Calculated properties

the reaction Co(acac)2* → Co(CH3C(O)CHC(CH2)O)(acac)* + H* on Co/Si-terminated CoSi(100) (acac: acetylacetonate) was studied in r2SCAN+rVV10//rev-vdW-DF2 (remark: this method puts whole depositions too far uphill; the energy of spin polarization is rev-vdW-DF2's; may be bound too weakly, as this method favours another spin; the slab's lower magnetic state isn't used), where its reaction energy for separately adsorbed reactants and products equals 0.18 eV.
Within rev-vdW-DF2, the reaction CHCHCH* → C2H2* + CH* on Si-terminated NiSi2(111) (remark: not checked against measurements) is found to have a reaction energy for separately adsorbed reactants and products of 1.15 eV.